RPBE//rev-vdW-DF2 predicts that the reaction Mo(PF3)6(g) + 9 H2(g) + 6 NH3(g) → Mo(s) + 3 N2(g) + 6 PH3(g) + 18 HF(g) (remark: this method missed its lab check, putting depositions too far uphill) has a reaction free energy ΔG(T = 400 °C, p_i = 1 bar for each gas) of -0.44 eV. r2SCAN+rVV10//rev-vdW-DF2 gives the reaction 3 Mo(PF3)6(g) + 2 SiHCl3(g) → Mo3Si(s) + SiCl4(g) + 18 PF3(g) + 2 HCl(g) (remark: this method missed its lab check, putting depositions too far uphill) a reaction free energy ΔG(T = 200 °C, p_i = 1 bar for each gas) of -0.57 eV. r2SCAN+rVV10//rev-vdW-DF2 predicts that the reaction of gaseous Ni(PF3)4 with 1/2 equivalents of gaseous [AlCl3]2 and 3/2 equivalents of gaseous H2 to give solid NiAl, 4 PF3(g) and 3 HCl(g) (remark: this method missed its lab check, putting depositions too far uphill) has a reaction free energy ΔG(T = 400 °C, p_i = 1 bar for each gas) of 0.61 eV. r2SCAN+rVV10//rev-vdW-DF2 gives the reaction 1/2 [RhCl(PF3)2]2(g) + 1/2 H2(g) → Rh(s) + 2 PF3(g) + HCl(g) (remark: this method missed its lab check, putting depositions too far uphill) a reaction free energy ΔG(T = 200 °C, p_i = 1 bar for each gas) of -0.07 eV. rev-vdW-DF2 gives the overall reaction Ni(PF3)4(g) + (1/3) Si3H8(g) = NiSi(s) + 4 PF3(g) + (4/3) H2(g) (remark: this method missed its lab check, putting depositions too far uphill) a reaction free energy ΔG(T = 200 °C, p_i = 1 bar for each gas) of -2.40 eV, a reaction free energy ΔG(T = 300 °C, p_i = 1 bar for each gas) of -2.97 eV and a reaction free energy ΔG(T = 400 °C, p_i = 1 bar for each gas) of -3.53 eV.